Compound; Symmetry; Case; Functional; Result
AlCo2Si2 (10-10) surface; P-3m1, no. 164; 6.7 Å thin film; HSE06; DOS within ~0.2 eV of EF 0.316 states/eV per atom
Ca2PdPt3Si4; C222, no. 21; -; HSE06; DOS within ~0.4 eV of EF 0.355 states/eV per atom
IrSnU; P-62m, no. 189; V_U^{0} center, 27 atoms per supercell, pure elements as reference; PBEsol; E_f 1.30 eV
BiCu7O12; Im-3, no. 204; Bi_Cu^{0} center (6-fold site), 40-atom simulation cell; r2SCAN; DOS within ~0.4 eV of EF 0.331 states/eV per atom
Co5Se8; F-43m; (001) surface, 14.5 Å film; SevenNet-l3i5 (machine-learned potential); γ_surf 0.30 J/m²
ordered In0.75Al0.25P0.625As0.375; P1, no. 1; N_P center (site 3 of 5), 1 of 10 replaced; PBEsol; "calculated largest energy gap near the Fermi level 0.222 eV; calculated energy gap between occupied and unoccupied states 0.222 eV"
F3Nb2O2 (001) surface; C2/c, no. 15; 8.1 Å thin film; PBEsol; γ_surf 1.02 J/m²
GaTeY2 (001) surface; Cmcm, no. 63; 4.1 Å thin film; r2SCAN; γ_surf 0.99 J/m²